Calculated properties

Zr2GaSb3 (#115) by GGA-PBEsol → average surface energy of the equilibrium crystal shape 1.16 J/m², percentage of total facet area from the dominant form in the equilibrium morphology 27 %, particle flatness (Wulff model) 1.27, elongation of the equilibrium crystal shape 1, equilibrium crystal shape (ECS) sphericity Ψ 0.94, formation energy of a 5 nm nanoparticle -0.452 eV atom⁻¹
hexagonal InGaO3 by r2SCAN+rVV10 → average surface energy of the equilibrium crystal shape 1.55 J/m², percentage of total facet area from the dominant form in the equilibrium morphology 48 %, particle flatness (Wulff model) 1, elongation of the equilibrium crystal shape 1.276, equilibrium crystal shape (ECS) sphericity Ψ 0.94, formation energy of a 5 nm nanoparticle -1.892 eV atom⁻¹
Ti2V2C3 (#166) by r2SCAN meta-GGA → average surface energy of the equilibrium crystal shape 2.22 J/m², percentage of total facet area from the dominant form in the equilibrium morphology 68 %, particle flatness (Wulff model) 1, elongation of the equilibrium crystal shape 1.02, equilibrium crystal shape (ECS) sphericity Ψ 0.88, formation energy of a 5 nm nanoparticle -0.604 eV atom⁻¹
Ag3Hg2In3Te8 (#81) by r2SCAN+rVV10 → average surface energy of the equilibrium crystal shape 0.352 J/m², particle flatness (Wulff model) 1.11, equilibrium crystal shape (ECS) sphericity Ψ 0.92, formation energy of a 5 nm nanoparticle -0.166 eV atom⁻¹
GdSc2N3 (P-3m1) by r2SCAN meta-GGA → average surface energy of the equilibrium crystal shape 1.106 J/m², percentage of total facet area from the dominant form in the equilibrium morphology 100 %, particle flatness (Wulff model) 1, elongation of the equilibrium crystal shape 1, equilibrium crystal shape (ECS) sphericity Ψ 0.81, formation energy of a 5 nm nanoparticle -1.841 eV atom⁻¹
CaGe4O9 (P321) by r2SCAN meta-GGA → average surface energy of the equilibrium crystal shape 0.79 J/m², percentage of total facet area from the dominant form in the equilibrium morphology 84 %, particle flatness (Wulff model) 1.371, elongation of the equilibrium crystal shape 1, equilibrium crystal shape (ECS) sphericity Ψ 0.90, formation energy of a 5 nm nanoparticle -1.950 eV atom⁻¹
Nb3Ir5 (#38) by r2SCAN meta-GGA → average surface energy of the equilibrium crystal shape 2.64 J/m², particle flatness (Wulff model) 1.02, elongation of the equilibrium crystal shape 1.01, equilibrium crystal shape (ECS) sphericity Ψ 0.95, formation energy of a 5 nm nanoparticle -0.264 eV atom⁻¹
Fe4AlGe (#156) by r2SCAN+rVV10 → average surface energy of the equilibrium crystal shape 1.845 J/m², percentage of total facet area from the dominant form in the equilibrium morphology 40 %, particle flatness (Wulff model) 1, elongation of the equilibrium crystal shape 1.02, equilibrium crystal shape (ECS) sphericity Ψ 0.95, formation energy of a 5 nm nanoparticle 0.119 eV atom⁻¹